Sr4Te3 (space group R-3m)
functional: r²SCAN+SOC
remark: doubtful: it includes the strain energy of another functional's geometry
heat of formation: -1.69 eV/atom

Sc7Hf2 (space group P-31m)
functional: PET-OMAD-S (machine-learned potential)
heat of formation: 0.05 eV/atom

Ba2CaLa3Ge3Sn3 (space group C2)
functional: r²SCAN+D3(BJ)
heat of formation: -0.77 eV/atom

TiP2O6F2 (space group P-3)
functional: SevenNet-l3i5+D3(BJ) (machine-learned potential)
heat of formation: -2.60 eV/atom

Au3Cu7 (space group C2/m)
functional: r²SCAN+SOC
remark: doubtful: it includes the strain energy of another functional's geometry
heat of formation: -0.05 eV/atom

VPt4 (space group I4/m)
functional: PET-OMAD-S (machine-learned potential)
heat of formation: -0.40 eV/atom

Ti5MnRh4 (space group P4/mmm)
functional: r2SCAN
heat of formation: -0.71 eV/atom

TiMo3N4 (space group P6_3/mmc)
functional: HSE06
heat of formation: -0.69 eV/atom